Formula  Symmetry  Case  Method  Result
(001)-oriented TlBaVO4 surface  Pnma  terminated by Ba over 2 O  r2SCAN meta-GGA  perpendicular relaxation of the outermost barium atoms away from the slab's central plane -0.26 Å
(110)-oriented HfNiIrAl surface  F-43m  terminated by HfNiIrAl over HfNiIrAl  r2SCAN meta-GGA  WF 4.28 eV